First-principles data

1. CsMoF₃ (Pm-3m): PBE average volume per atom 16.8 Å3/atom